We ran r2SCAN+rVV10 on Cs2Pu3S6 in C2/m and found that its VBM offset between the two spin channels is 1.70 eV and its spin splitting between the conduction band edges is 1.48 eV.

We ran DFT-r2SCAN on Fe2CrSe4 in P-1 and found that its band-gap shift per unit pressure is -3.2 meV/GPa, its calculated change in band gap per unit volumetric strain is 0.16 eV, its calculated logarithmic volume derivative of the minimum direct bandgap is 0.16 eV, its normalized volume derivative of the magnetic moment, (V/M)(dM/dV) is 0.34 and its inverse volume compressibility is 51.0 GPa.

When Cs2Li12Te7 in P-3 is calculated with r2SCAN+rVV10, the E_form is -1.18 eV/atom.

We ran DFT-r2SCAN on ScSnZn in P6_3/mmc and found that its unscreened free-electron (Drude) plasma energy is 2.33 eV, its minimum Drude plasma frequency over polarization directions is 2.03 eV, its lowest plasmon energy is 14.04 eV, its solar-weighted absorptance of an optically thick sample is 46 %, its daylight transmission at 10 nm thickness is 21 % and its hyperbolic window width is 0.00 eV.

When CaCu2Ge in P6_3/mmc is calculated with DFT-r2SCAN, the G-modulus is 37.9 GPa, the Young's modulus is 95.7 GPa, the Poisson's coefficient ν is 0.26, the density ρ is 5.41 g/cm³, the inverse volume compressibility is 61.9 GPa and the AU is 1.7.

We ran r2SCAN+rVV10 shifted to the HSE06 gap on AgCl6PbPu in P4_2nm and found that its threshold energy for direct absorption of 1 per micrometer is 3.78 eV, its calculated excess of the optical onset over the energy gap is 0.26 eV, its threshold energy for direct absorption of 10 per micrometer is 5.67 eV, its direct-transition absorption coefficient α(589 nm) is 0.00 per μm and its ideal PCE at 0.5 μm absorber thickness (direct transitions only) is 0.3 %.

When Ba2GaRh in R3m is calculated with r2SCAN+rVV10, the interband ε2 at 0.5 eV is 53, the interband ε2 at 0.75 eV is 19, the interband ε2 at 1 eV is 22, the interband ε2 at 1.25 eV is 23, the interband ε2 at 1.5 eV is 16 and the interband ε2 at 2 eV is 12.

When CsGaHP3O10 in P2/c is calculated with DFT-r2SCAN, the electron effective mass along a direction 6° from [10−1] is 0.50 m_0, the electron effective mass me* along the b direction is 0.51 m_0 and the electron effective mass at 21° from the normal to the bc plane is 0.57 m_0.